Simulation summary

| Compound | System | Functional | Remark | Segregation energy from an interstitial site in bulk MoSi2 (negative if bound) (most stable site) [eV] |
|---|---|---|---|---|
| interstitial B segregated to the tetragonal MoSi2(110)/TiN(111) interface with Ti termination of the TiN | 0.71 nm² of interface per solute atom, surface cell ratio 4:9, relative rotation 0.1°, residual TiN strain 0.9% / 0.6% | PBEsol | not checked against measurements; an idealized interface, with no sites tried inside the TiN | -1.81 |
| interstitial N at the (103)[010] symmetric tilt grain boundary in C11b MoSi2 | one solute atom per 0.99 nm² | PBEsol | not checked against measurements | -1.07 |